At the rev-vdW-DF2 level, an antiparallel bilayer of GaSe in AbbA AccA stacking (sites lettered from the bottom, anions in capitals) (remark: not checked against measurements; sensitive to the choice of valence shells) shows an energy relative to AbbA BaaB stacking of 65.19 meV per unit cell and a perpendicular distance between facing atomic planes of neighbouring layers of 3.871 Å.

According to DFT-LDA, an antiparallel bilayer of GaSe-type AlTe on InSe midway between AbbA BaaB and AbbA CbbC stacking (sites lettered from the bottom, anions in capitals, strained to a common lattice) (remark: not checked against measurements) has an energy relative to AbbA BaaB stacking of 17.66 meV per unit cell, a perpendicular distance between facing atomic planes of neighbouring layers of 3.254 Å and an electrostatic potential jump from the vacuum below to the vacuum above of 165.0 mV.

At the r2SCAN+rVV10 level, an antiparallel bilayer of InSe midway between AbbA BaaB and AbbA CbbC stacking (sites lettered from the bottom, anions in capitals) (remark: not checked against measurements) shows an energy relative to AbbA BaaB stacking of 18.59 meV per unit cell and a perpendicular distance between facing atomic planes of neighbouring layers of 3.268 Å.

According to r2SCAN+rVV10, an antiparallel bilayer of GaS in AbbA AccA stacking (sites lettered from the bottom, anions in capitals) (remark: not checked against measurements) has an energy relative to AbbA BaaB stacking of 63.35 meV per unit cell and a perpendicular distance between facing atomic planes of neighbouring layers of 3.814 Å.